Computed values

When an H atom (neighbours Zn at 1.63 Å (which has 3 O), Zn at 1.74 Å (3 O); nearest O at 2.91 and 2.92 Å; H at 2.21 Å) at an O vacancy holding two H (charge +1; as two H on metals; the missing O was bonded to 1 Ga and 3 Zn; nearest metals Zn at 1.8 Å, Zn at 1.9 Å, Zn at 2.6 Å, Ga at 3.1 Å and In at 3.4 Å) in amorphous InGaZnO4 (a-InGaZnO4) is calculated with r²SCAN (remark: a learned potential made the glass; the structure isn't a minimum in HSE06; this form is never the stable one in HSE06), the net s spin on the atom (in its PAW sphere) is 0.027 electrons.

We ran HSE06 on r2SCAN geometries on a Zn atom (neighbours O at 1.87, 1.96, 2.01 and 2.07 Å; nearest metal Ga at 2.76 Å; 3.25 Å from the defect) at interstitial H (charge 0; as H on metal; nearest metals Zn at 1.8 Å, Zn at 1.9 Å, Zn at 3.0 Å, Ga at 3.2 Å and Zn at 3.3 Å) in amorphous gallium zinc oxide with an atomic Ga:Zn ratio of 1:1 (remark: a learned potential made the glass; the structure isn't a minimum in HSE06; this form is never the stable one in HSE06) and found that its net s spin on the atom (in its PAW sphere) is -0.001 electrons, its net p spin on the atom (in its PAW sphere) is -0.001 electrons and its net d spin on the atom (in its PAW sphere) is 0.003 electrons.

We ran LAK on r2SCAN geometries on a Ga atom (neighbours O at 1.81, 1.84, 1.86 and 1.87 Å; nearest metal Ga at 3.05 Å; 2.39 Å from the defect) at interstitial H (charge 0; as H on metal; nearest metals Ga at 2.0 Å, Ga at 2.4 Å, Ga at 2.9 Å, Ga at 3.0 Å and Ga at 3.0 Å) in amorphous gallium zinc oxide with an atomic Ga:Zn ratio of 5:1 (remark: a learned potential made the glass; this form is never the stable one in HSE06) and found that its net s spin on the atom (in its PAW sphere) is -0.002 electrons, its net p spin on the atom (in its PAW sphere) is -0.005 electrons and its net d spin on the atom (in its PAW sphere) is -0.001 electrons.

We ran r²SCAN on a Ga atom (neighbours O at 1.85, 1.85, 1.88 and 1.90 Å; nearest metal Ga at 3.00 Å; 2.34 Å from the defect) at an O vacancy holding one H (charge 0; as H on metal; the missing O was bonded to 1 In and 3 Ga; nearest metals Ga at 1.9 Å, Ga at 2.1 Å, In at 2.3 Å, Ga at 2.3 Å and In at 3.5 Å) in amorphous indium gallium oxide with an atomic In:Ga ratio of 1:5 (remark: a learned potential made the glass; it may ionize in a larger cell; this form is never the stable one in HSE06) and found that its net s spin on the atom (in its PAW sphere) is 0.004 electrons, its net p spin on the atom (in its PAW sphere) is 0.005 electrons and its net d spin on the atom (in its PAW sphere) is 0.003 electrons.

We ran r²SCAN on an O atom (neighbours Zn at 1.90 Å (which has 4 O), Zn at 2.00 Å (3 O), Zn at 2.02 Å (5 O), In at 2.09 Å (6 O); 3.14 Å from the defect) at an O vacancy (charge +1; the missing O was bonded to 4 Zn; nearest metals Zn at 1.8 Å, Zn at 2.1 Å, Zn at 2.7 Å, Zn at 2.8 Å and Ga at 3.5 Å) in amorphous oxide with a metal composition of In:Ga:Zn = 1:3:6 (remark: a learned potential made the glass; this form is never the stable one in HSE06) and found that its net s spin on the atom (in its PAW sphere) is 0.005 electrons and its net p spin on the atom (in its PAW sphere) is 0.042 electrons.

When an O atom (neighbours Zn at 1.98 Å (which has 4 O), In at 2.11 Å (6 O), In at 2.13 Å (4 O), Zn at 2.26 Å (5 O); 2.56 Å from the defect) at an O vacancy (charge +1; the missing O was bonded to 4 In; nearest metals In at 1.9 Å, In at 2.0 Å, In at 2.5 Å, Zn at 2.9 Å and In at 3.0 Å) in amorphous indium zinc oxide with an atomic In:Zn ratio of 1:2 is calculated with r²SCAN (remark: a learned potential made the glass; it may ionize in a larger cell; this form is never the stable one in HSE06), the net s spin on the atom (in its PAW sphere) is 0.007 electrons and the net p spin on the atom (in its PAW sphere) is 0.057 electrons.

We ran r²SCAN on an O atom (neighbours Zn at 1.97 Å (which has 3 O), Zn at 1.99 Å (4 O), Zn at 2.00 Å (4 O), In at 2.34 Å (5 O); 2.97 Å from the defect) at an O vacancy (charge +1; the missing O was bonded to 1 In and 2 Zn; nearest metals Zn at 1.7 Å, Zn at 1.9 Å, In at 2.1 Å, Zn at 3.4 Å and Zn at 3.5 Å) in amorphous In-Zn oxide (In:Zn = 1:1) (remark: a learned potential made the glass; this form is never the stable one in HSE06) and found that its net s spin on the atom (in its PAW sphere) is 0.002 electrons and its net p spin on the atom (in its PAW sphere) is 0.043 electrons.

We ran LAK on r2SCAN geometries on an O atom (neighbours Ga at 1.82 Å (which has 4 O), Ga at 1.90 Å (4 O), Ga at 1.92 Å (5 O); 2.94 Å from the defect) at an O vacancy (charge +1; the missing O was bonded to 3 Ga; nearest metals Ga at 1.7 Å, Ga at 1.7 Å, Ga at 1.8 Å, Ga at 3.7 Å and Ga at 3.7 Å) in amorphous Ga2O3 (remark: a learned potential made the glass; this form is never the stable one in HSE06) and found that its net s spin on the atom (in its PAW sphere) is 0.008 electrons and its net p spin on the atom (in its PAW sphere) is 0.071 electrons.